Simulation summary

Zn4STe3 (Amm2) by HISS+SOC -> calculated minimum direct band gap 1.484 eV
CuGa3P2S2 (P-4m2) by HSE06 hybrid DFT -> calculated minimum direct band gap 1.847 eV